Simulation summary

rev-vdW-DF2 run on reaction TiCpCl3* → Ti(cyclo[CCHCHCHCH])Cl3* + H* on Si-terminated C54-TiSi2(111) precovered with 3.7 N(CH3)2 per nm², 1.36 nm² cell (remark: this method missed its lab check on clean surfaces' barriers; the layer rearranges into a higher form than its reference, and a lower one may exist) finished: activation energy from the adsorbed reactant = 2.04 eV, transition-state energy relative to the gas-phase reactant = 1.40 eV, difference in gas-referenced transition-state energy between the covered and clean surfaces (covered − clean) = 1.04 eV
ωB97M-V//ωB97X-D3(BJ) run on gas-phase protolysis Cu(acac)2 + (CH3)2NNH2 → Cu(CH3N(CH3)NH)(acac) + Hacac, Hacac: acetylacetone (enol), acac: acetylacetonate finished: κ_Eckart (highest TS, 100 °C) = 1, κ_Eckart (highest TS, 200 °C) = 1, κ_Eckart (highest TS, 300 °C) = 1, κ_Eckart (highest TS, 400 °C) = 1
r2SCAN run on amorphous In-Ga-O with In:Ga = 1:2, O atom (bonded to 2 In and 1 Ga; 3.30 Å from the defect) at an O vacancy (charge +2; the missing O was bonded to 2 In and 1 Ga; nearest metals Ga at 2.2 Å, In at 2.5 Å, Ga at 2.5 Å, In at 2.9 Å and In at 3.5 Å) (remark: such values missed their lab check; a learned potential made the glass) finished: nuclear quadrupole coupling constant C_Q of ¹⁷O = 3.77 MHz, asymmetry ηQ of the quadrupole coupling tensor = 0.46
PBEsol on HSE06 geometries run on zinc-blende GaAs (No. 216), V_As–Be_Ga complex, charge +1, spin 1/2, about Cs symmetry, nucleus: As with 4 Ga at 2.45 to 2.46 Å, 6.19 Å from the atom with the most spin (remark: this charge is never the stable one; the isotropic part lacks core polarization; in a test radical the isotropic part was over 25% off the all-electron value) finished: isotropic hyperfine coupling to arsenic-75 = 28.4 MHz, ⁷⁵As anisotropic HFCC (A∥ − A_iso)/2 = 4.33 MHz
DD-RSH-CAM run on zinc-blende AlP, Pb_Al defect finished: r_min(Pb–P), charge state q = +1 = 2.57 Å, displacement of Pb from the lattice site in charge state +1 = 0.07 Å, r_min(Pb–P), charge state q = -1 = 2.66 Å, displacement of Pb from the lattice site in charge state -1 = 0.59 Å
PBEsol ΔSCF on r2SCAN+rVV10 geometries run on hydroxylated α-Al2O3(0001), with 15.3 bridging OH per nm², Al atom (in C4H10AlO; bonded to O and C, and to 3 O of the surface) of the adsorbed product of the step O-H* + AlMe2(OiPr) → O-AlMe(OiPr)* + CH4, coverage 0.73 per nm² (remark: its lab check passed, but had no case like this; the product may have lower forms) finished: EB(Al 2p3/2) − EB(substrate Al 2p3/2) = 0.09 eV
r2SCAN+rVV10//rev-vdW-DF2 run on adsorbed AlF layer on ZrAl3(110) (D0₂₃ structure, Al-terminated), 1.47 nm² cell (remark: not checked against measurements; lies above a mixture of thinner and denser layers in rev-vdW-DF2) finished: average E_ads at 2.0 adsorbates/nm², negative for exothermic adsorption = -2.28 eV, average E_ads at 4.1 adsorbates/nm², negative for exothermic adsorption = -2.27 eV, average E_ads at 6.1 adsorbates/nm², negative for exothermic adsorption = -2.31 eV, average E_ads at 8.2 adsorbates/nm², negative for exothermic adsorption = -2.36 eV
HSE06 run on diamond cubic Si (No. 227), Pt_i defect, net spin 1 μB at charge +1 and 0 μB at charge 0 (remark: such values missed their lab check) finished: effective mode energy in charge state +1, one-dimensional +1/0 configuration coordinate = 25 meV, Franck–Condon shift dFC in charge state 0, from the geometry of charge state +1 = 0.11 eV, electron–phonon coupling strength (Huang–Rhys factor) in charge state 0, from the geometry of charge state +1 = 4.4, effective mode energy in charge state 0, one-dimensional +1/0 configuration coordinate = 24 meV, luminescence band width at 0 K for capture of an electron by the defect with charge +1 = 0.13 eV